{"compound": "bare copper(100)", "system": "reaction HfCp(NMe2)3 → Hf(NMe2)3* + C5H5* (HfCp(NMe2)3 = (cyclopentadienyl)tris(dimethylamido)hafnium), 1.01 nm² periodic slab model", "method": "r2SCAN+rVV10", "Bader charge on the reacting Hf atom in the transition state [e]": 2.31}
{"compound": "amorphous SiO2 with 4.1 OH/nm²", "system": "reaction O-[C5H10F3Si]* + MoCl5 → O-MoCl4* + [C5H10F3Si]Cl at a full inhibitor layer of (dimethylamino)dimethyl(3,3,3-trifluoropropyl)silane (bound by SiMe2(C2H4CF3)(NMe2) + H* → SiC5H10F3* + C2H7N; 2.1 per nm²), 1.45 nm² periodic slab model", "method": "r2SCAN+rVV10", "remark": "one patch of a glass that a learned potential made; the slab has a lower form", "reacting Si-Cl distance at the transition state [Å]": 2.50, "reacting Mo-O distance at the transition state [Å]": 2.24, "reacting Si-O distance at the transition state [Å]": 2.01, "reacting Mo-Cl distance at the transition state [Å]": 2.37}
{"compound": "amorphous TiO2 with 4.1 OH per nm², carrying the product of Ru(acac)2(CO)2 → Ru(acac)2(CO)* + CO", "system": "reaction Ru(acac)2(CO)* + H2 → RuH(acac)(CO)* + Hacac, 1.46 nm² periodic slab model", "method": "rev-vdW-DF2//r2SCAN+rVV10", "remark": "not checked against measurements; one patch of a glass that a learned potential made", "activation barrier from the adsorbed state [eV]": 0.90, "apparent activation energy relative to the separated reactants [eV]": 0.82, "E(adsorbed products) − E(separated reactants) [eV]": 0.76, "ΔE_rxn (separated reactants → separated products) [eV]": 1.07, "by-product desorption energy [eV]": 0.31}
{"compound": "amorphous HfO2 with 6.7 OH/nm²", "system": "trichloro(cyclopentadienyl)hafnium adsorbed on a full inhibitor layer of butanethiol (bound by BuSH + OH* → C4H9S* + H2O; 3.3 per nm²), 1.19 nm² periodic slab model", "method": "rev-vdW-DF2//r2SCAN+rVV10", "remark": "not checked against measurements; includes a rearrangement of the surface; one patch of a glass that a learned potential made", "molecular adsorption energy (negative if bound) [eV]": -1.14}
{"compound": "bare tungsten(110)", "system": "reaction [C5H4N]* + Ru(tmm)(CO)3 → [C5H4N]Ru(tmm)(CO)2* + CO (Ru(tmm)(CO)3 = tricarbonyl(trimethylenemethane)ruthenium) at a full inhibitor layer of pyridine (bound by pyridine → C5H4N* + ½ H2; 4.7 per nm²), less one molecule per cell,, surface cell area 1.48 nm², p = 10 Pa", "method": "transition-state theory on r2SCAN+rVV10", "remark": "not checked against measurements; a structure isn't fully relaxed; an upper limit; from a constrained structure, not a true saddle; the final products' energy is unknown; the true top may be higher; with estimated vibrations", "log10 of the net turnover frequency in s⁻¹ at 150 °C, neglecting competing reactions": -5.9, "log10 of the net turnover frequency in s⁻¹ at 250 °C, neglecting competing reactions": -5.4, "log10 of the net turnover frequency in s⁻¹ at 350 °C, neglecting competing reactions": -5.1}
{"compound": "Si(100) (2×1) reconstructed surface with every dimer atom capped by one H", "system": "H2O adsorbed on a full inhibitor layer of butylphosphonic acid (bound by BuPO3H2 + H* → PC4H10O3* + H2; 5.1 per nm²), surface cell area 1.18 nm², p = 10 Pa", "method": "transition-state theory on ωB97M-V//r2SCAN+rVV10", "remark": "r2SCAN+rVV10 missed its lab check on layers' densities and losses", "log10 of the equilibrium fractional coverage of the molecular (non-dissociated) precursor state at 250 °C, ignoring its reactions": -8.0}
{"compound": "AlN(0001), with NH2 on three in four of the top Al atoms and NH3 on the rest, carrying the product of N-H* + Ru(dmpd)2 → N-Ru(dmpd)* + Hdmpd", "system": "H2 adsorbed, 1.00 nm² periodic slab model", "method": "HSE06-D3(BJ)//r2SCAN+rVV10", "remark": "not checked against measurements; the polar slab has an unscreened field; the precursor's own reaction is doubtful; the reference surface relaxed to a lower form", "molecular adsorption energy (negative if bound) [eV]": -0.08}
{"compound": "Si0.5Ge0.5(100):OH,H with OH on Si and H on Ge in each dimer, alternating sides along the row", "system": "MoF6 adsorbed, 1.22 nm² periodic slab model", "method": "r2SCAN+rVV10", "remark": "an electron probably moves on adsorption; one random arrangement of the alloy", "nearest-neighbor distance from the molecule's F to surface H [Å]": 1.75, "max. Δd/d_0 of the molecule's Mo-F bonds on adsorption [%]": 6}